Calculated properties

Task: estimate the transition-state theory on rev-vdW-DF2//r2SCAN+rVV10 result for the reaction O-H* + Si2Cl6 → O-Si(SiCl3)Cl2* + HCl (first ligand exchange; SiCl3 = trichlorosilyl) on hydroxylated α-cristobalite SiO₂(101) with 4.9 single silanols per nm² (cell cross-section 1.63 nm² parallel to the surface) (remark: r2SCAN+rVV10 missed its lab check on barriers).
Answer: log10 of the gas-surface reaction rate in s⁻¹ per free site at a reactant gas pressure of 1 Torr and 100 °C -4.1, log10 of the gas-surface reaction rate in s⁻¹ per free site at a reactant gas pressure of 1 Torr and 200 °C -3.4, log10 of the gas-surface reaction rate in s⁻¹ per free site at a reactant gas pressure of 1 Torr and 300 °C -2.9, log10 of the gas-surface reaction rate in s⁻¹ per free site at a reactant gas pressure of 1 Torr and 400 °C -2.6, log k (base 10, s⁻¹) referenced to the adsorbed state, T = 100 °C 2.8 and log k (base 10, s⁻¹) referenced to the adsorbed state, T = 200 °C 4.6

Q: What does transition-state theory on RPBE//r2SCAN+rVV10 give for the reaction GeH4(g) + Cl* → H* + GeH3Cl(g) (exchange with a surface group; the two bonds swap partners) at a surface Si atom on Si(110)-Cl surface (cell cross-section 1.25 nm² parallel to the surface) (remark: not checked against measurements; includes the strain of a crowded layer)?
A: The log10 of the gas-surface reaction rate in s⁻¹ per free site at a reactant gas pressure of 1 Torr and 400 °C is -20.4, the log10 of the gas-surface reaction rate in s⁻¹ per free site at a reactant gas pressure of 1 Torr and 600 °C is -15.1, the log10 of the gas-surface reaction rate in s⁻¹ per free site at a reactant gas pressure of 1 Torr and 800 °C is -11.7 and the log10 of the gas-surface reaction rate in s⁻¹ per free site at a reactant gas pressure of 1 Torr and 1000 °C is -9.4.

Task: estimate the transition-state theory on HSE06-D3(BJ)//r2SCAN+rVV10 with a ωB97M-V cluster correction result for the etch step (*Ge)2SiCl2 + HCl(g) → (*Ge)SiCl3 + *GeH (HCl breaking the Si-Ge back bond; once the site has reacted with 1 HCl) on Si0.5Ge0.5(100)-(2×1), with one Cl on each dimer atom (at the Si that starts bonded to Cl at 2.05, Cl at 2.07, Ge at 2.40 and Ge at 2.41 Å, whose 2.41 Å bond breaks, 1.22 nm² cell) (remark: r2SCAN+rVV10 missed its lab check on barriers; includes the strain of a crowded layer; one random arrangement of the alloy).
Answer: log₁₀[r(1 Torr, 25 °C)/s⁻¹] for reaction from the gas phase (r per free site) -27.4, log₁₀[r(1 Torr, 250 °C)/s⁻¹] for reaction from the gas phase (r per free site) -14.6, log₁₀[r(1 Torr, 600 °C)/s⁻¹] for reaction from the gas phase (r per free site) -7.7, decadic logarithm of the barrier-crossing rate constant in s⁻¹ from the adsorbed state at 25 °C -21.6 and decadic logarithm of the barrier-crossing rate constant in s⁻¹ from the adsorbed state at 250 °C -7.9

Task: estimate the transition-state theory on rev-vdW-DF2//r2SCAN+rVV10 result for the etch step *AlF2 + HF(g) → *AlF2-F + H (on 1 O) (HF splitting its H-F bond) on amorphous Al2O3 with 7.2 F per nm² (at a site with one Al that starts bonded to F at 1.65, F at 1.72, O at 1.79 and O at 1.82 Å, 1.11 nm² cell) (remark: not checked against measurements; a higher saddle may lie on the way; a lower path may exist; one patch of a glass that a learned potential made; one site of one small amorphous model; the surface is metastable, as it has a lower form).
Answer: log₁₀[r(1 Torr, 250 °C)/s⁻¹] for reaction from the gas phase (r per free site) 2.1, log₁₀[r(1 Torr, 600 °C)/s⁻¹] for reaction from the gas phase (r per free site) 2.2, decadic logarithm of the barrier-crossing rate constant in s⁻¹ from the adsorbed state at 25 °C -2.8, decadic logarithm of the barrier-crossing rate constant in s⁻¹ from the adsorbed state at 250 °C 3.9 and decadic logarithm of the barrier-crossing rate constant in s⁻¹ from the adsorbed state at 600 °C 7.4

Task: estimate the transition-state theory on HSE06-D3(BJ)//r2SCAN+rVV10 with a CCSD(T) cluster correction result for the reaction H2(g) + Br* → H* + HBr(g) (exchange with a surface group; the two bonds swap partners) at a surface Ge atom on Ge(111)-Br surface (cell cross-section 1.25 nm² parallel to the surface) (remark: not checked against measurements; a higher saddle may lie on the way).
Answer: log10 of the gas-surface reaction rate in s⁻¹ per free site at a reactant gas pressure of 1 Torr and 300 °C -17.3, log10 of the gas-surface reaction rate in s⁻¹ per free site at a reactant gas pressure of 1 Torr and 400 °C -14.1 and log10 of the gas-surface reaction rate in s⁻¹ per free site at a reactant gas pressure of 1 Torr and 500 °C -11.8

Q: What does transition-state theory on rev-vdW-DF2//r2SCAN+rVV10 give for the reaction N-SiH3* + NH3 → N-SiH2(NH2)* + H2 (co-reactant's ligand exchange; following N-H* + SiH3(NiPr2) → N-SiH3* + HNiPr2; the grafted Si is bonded to one NH of the surface) on β-Si3N4(0001) with 6.0 NH2 and 6.0 NH per nm² (1.50 nm² cell) (remark: r2SCAN+rVV10 missed its lab check on barriers)?
A: The log10 of the gas-surface reaction rate in s⁻¹ per free site at a reactant gas pressure of 1 Torr and 100 °C is -15.6, the log10 of the gas-surface reaction rate in s⁻¹ per free site at a reactant gas pressure of 1 Torr and 200 °C is -12.2, the log10 of the gas-surface reaction rate in s⁻¹ per free site at a reactant gas pressure of 1 Torr and 300 °C is -10.0, the log10 of the gas-surface reaction rate in s⁻¹ per free site at a reactant gas pressure of 1 Torr and 400 °C is -8.4, the log k (base 10, s⁻¹) referenced to the adsorbed state, T = 100 °C is -8.8 and the log k (base 10, s⁻¹) referenced to the adsorbed state, T = 200 °C is -5.0.

Q: What does transition-state theory on r2SCAN+rVV10 give for the reaction SiH2(g) + CH3* → CH2(SiH3)* (insertion in a surface bond) at a surface Si atom on otherwise H-terminated 4H-SiC(0001) (co-adsorbed H on an adjacent Si, slab supercell with 0.98 nm² surface area per side) (remark: not checked against measurements; a structure isn't fully relaxed)?
A: The log10 of the gas-surface reaction rate in s⁻¹ per free site at a reactant gas pressure of 1 Torr and 1100 °C is 1.0, the log10 of the gas-surface reaction rate in s⁻¹ per free site at a reactant gas pressure of 1 Torr and 1350 °C is 1.4 and the log10 of the gas-surface reaction rate in s⁻¹ per free site at a reactant gas pressure of 1 Torr and 1600 °C is 1.6.

Q: What does transition-state theory on rev-vdW-DF2//r2SCAN+rVV10 give for the reaction SiHCl3(g) → SiHCl2* + Cl* (dissociative adsorption) at the two atoms of one dimer (bare Ge and bare Ge) on otherwise H-covered Ge0.875Sn0.125(001)-2×1, strained to the lattice of Ge (−1.9%) (2.56 nm² cell) (remark: r2SCAN+rVV10 missed its lab check on barriers; a barrierless path may exist; one random arrangement of the alloy)?
A: The log10 of the gas-surface reaction rate in s⁻¹ per free site at a reactant gas pressure of 1 Torr and 300 °C is -1.2, the log10 of the gas-surface reaction rate in s⁻¹ per free site at a reactant gas pressure of 1 Torr and 400 °C is -0.9, the log10 of the gas-surface reaction rate in s⁻¹ per free site at a reactant gas pressure of 1 Torr and 500 °C is -0.6, the log k (base 10, s⁻¹) referenced to the adsorbed state, T = 300 °C is 7.2, the log k (base 10, s⁻¹) referenced to the adsorbed state, T = 400 °C is 7.8 and the log k (base 10, s⁻¹) referenced to the adsorbed state, T = 500 °C is 8.3.